| Compound | Case | Functional | Remark | Result |
|---|---|---|---|---|
| NH₂/NH-terminated a-Si₃N₄ (4.3 NH₂ nm⁻², 4.3 NH nm⁻²) | etch step (*N)3Si(OH) + H2O(g) → (*N)2Si(OH)2 + *NH (H2O breaking the Si-N back bond, with a neighbouring group of the surface as the proton's relay), at the Si that starts bonded to O at 1.65, N at 1.74, N at 1.75 and N at 1.77 Å, whose 1.75 Å bond breaks, 1.16 nm² cell | rev-vdW-DF2//r2SCAN+rVV10 | not checked against measurements; one patch of a glass that a learned potential made; one site of one small amorphous model; the surface is metastable, as it has a lower form | adsorption energy before reaction (negative if bound) -0.55 eV; reaction energy (from the separated reactants to the product, at the best site found) -0.64 eV |
| H-covered Si(110) | reaction SiH2(g) + H* → SiH3* (insertion in a surface bond) at a surface Si atom, 1.25 nm² cell | r2SCAN+rVV10 | not checked against measurements; a structure isn't fully relaxed | adsorption energy before reaction (negative if bound) -1.18 eV; reaction energy (from the separated reactants to the product) -2.89 eV |
| α-quartz SiO₂(0001) with a geminal silanol density of 9.7 nm⁻² | etch step (*O)2SiF2 + H2S(g) → (*O)SiF2(SH) + *OH (H2S breaking the Si-O back bond), 1.44 nm² cell | r2SCAN+rVV10 | not checked against measurements | adsorption energy before reaction (negative if bound) -0.50 eV; reaction energy (from the separated reactants to the product) 0.38 eV |
| Si(001)-2×1 with H background coverage around the reaction site and one Ge atom just beneath that site | reaction Si2H6(g) → SiH3* + SiH3* (dissociative adsorption) at the two atoms of one dimer (bare Si and bare Si), 2.36 nm² cell | rev-vdW-DF2//r2SCAN+rVV10 | not checked against measurements | adsorption energy before reaction (negative if bound) -0.42 eV; reaction energy (from the separated reactants to the product) -2.48 eV |